1. clean Co(0001), ordered monolayer of the alkyne C6H10 (R-C≡CH → RCC* + ½ H2, R = butyl), molecular coverage 3.81 nm⁻², 1 per periodic cell: optB88-vdW on rev-vdW-DF2 geometries (remark: not checked against measurements; uncertain by about 0.2 μB) change in spin moment of the ferromagnetic slab upon adsorption -1.7 μB per molecule